- tetragonal N3Ti2Zr (space group I4/mmm, no. 139), point defect Sn_Ti, 1 in 10: GGA-PBEsol substitution energy E_sub 6.14 eV
- PbTe (space group Fm-3m), Bi substituting for Te, 1 in 16: r2SCAN+rVV10 (remark: doubtful) substitution energy E_sub 1.57 eV
- rhombohedral Al2AsP (space group R3m, no. 160), point defect Sn_As, under +1.2% of biaxial strain in the (0001) plane ({111} on the underlying cubic axes), 1 in 7: SevenNet-0+D3(BJ) (machine-learned potential) substitution energy E_sub 1.56 eV
- tetragonal Al3Ru2 (space group I4/mmm, no. 139), point defect Pb_Al (next to 9 Al and 5 Ru), 1 in 15: GGA-PBEsol substitution energy E_sub 2.85 eV
- beta-N4Si3 (space group P63/m, no. 176), point defect Sb_Si, 1 in 12: MACE-MPA-0 (machine-learned potential) substitution energy E_sub 5.70 eV
- trigonal NbSe2Te2W (space group P3m1, no. 156), point defect As_Se (next to 3 Nb), 1 in 8: PET-OMat-S (machine-learned potential) (remark: doubtful: it includes the strain energy of another functional's geometry) substitution energy E_sub 1.44 eV
- rhombohedral PdPtTe2 (space group R3m, no. 160), point defect Bi_Te (next to 3 Pd), 1 in 14: PBE+D3(BJ) substitution energy E_sub 0.29 eV
- monoclinic Ge3N8Sn3 (space group C2, no. 5), point defect Sb_Ge (site 1 of 2), 1 in 6: GGA-PBE (remark: doubtful: it includes the strain energy of another functional's geometry) substitution energy E_sub 2.40 eV
- tetragonal O9Pb3Ti2Zr (space group P4mm, no. 99), point defect Li_Pb (site 3 of 3), 1 in 6: PET-OMat-S (machine-learned potential) substitution energy E_sub -0.44 eV
- 3C-SiC (space group F-43m), In substituting for Si, 1 in 16: GGA-PBE (remark: doubtful: it includes the strain energy of another functional's geometry) substitution energy E_sub 4.31 eV
- monoclinic Al2As5Ga2In (space group Cm, no. 8), point defect Zn_Ga (site 1 of 2), 1 in 6: RPBE+D3 (remark: doubtful: it includes the strain energy of another functional's geometry) substitution energy E_sub 0.57 eV
- MoAl2 (space group Cmmm), Cd substituting for Al (site 2 of 3), 1 in 36: GGA-PBE (remark: doubtful) substitution energy E_sub 1.61 eV